Task: estimate the the learned potential PET-MAD, at its own relaxed structure and not DFT's result for monoclinic KAg2Ca3O6 (Cm, no. 8).
Answer: volume V after geometry optimisation with a machine-learned force field 14.15 Å3/atom, MLFF-predicted E_form after MLFF relaxation -1.865 eV/atom and formation energy with respect to competing phases, with relaxations and energies from the same ML interatomic potential 53 meV/atom

Task: estimate the an optimally tuned hybrid (PBE-based) result for Na3ReO2N2 (Fmm2).
Answer: optimally tuned short-range exact-exchange fraction 27.3 % and spatial spread of the Wannier orbital on which the hybrid functional is tuned 3.71 Å²

Task: estimate the DD-r2SCANH with spin-orbit coupling result for orthorhombic Sr2GeO4 (Fddd, no. 70).
Answer: calculated band gap 6.98 eV

Q: What does r2SCAN give for tetragonal Sr3Al2O6 (I4/mmm, no. 139)?
A: The volume per atom is 12.9 Å3/atom.

Q: What does r2SCAN give for monoclinic Al2Te5 (C2/m, no. 12)?
A: The electron DOS mass is 0.60 m₀, the effective electron mass mn* in the direction of lowest mass is 0.32 m₀, the maximum directional electron effective mass is 1.94 m₀, the CB to CB+1 separation ΔE at the CBM k-point is 0.56 eV, the hole DOS mass is 1.41 m₀ and the mh* along the lightest direction is 0.24 m₀.

Q: What does r2SCAN+rVV10 give for monoclinic Bi2O2ClF (P2_1/m, no. 11)?
A: The volume per atom is 16.9 Å3/atom.

Task: estimate the a learned potential, on a structure that the potential relaxed and DFT didn't result for tetragonal SrCdSn2 (P4/nmm, no. 129).
Answer: MLIP-relaxed volume (no DFT relaxation) 27.66 Å3/atom, MLIP formation energy (MLIP-relaxed structure, no DFT relaxation) -0.361 eV/atom and energy relative to competing phases from a machine-learning potential, on a geometry optimized with the potential but not with DFT 95 meV/atom

Q: What does r2SCAN+rVV10 give for hexagonal CsNaHfF6 (P6_3mc, no. 186)?
A: The E_f is -3.66 eV/atom.

Task: estimate the HSE06 result for trigonal Li2AgF3 (P-3m1, no. 164).
Answer: calculated direct band gap 4.32 eV

Q: What does r2SCAN give for tetragonal RbIn3Sn (I4mm, no. 107)?
A: The volume per atom is 31.8 Å3/atom.

Q: What does r2SCAN give for rhombohedral NaSnBr3 (R3c, no. 161)?
A: The ε∞ (r2SCAN) is 4.13.

Task: estimate the r2SCAN result for Cs3H(SH)2 (C2).
Answer: volume per atom 27.9 Å3/atom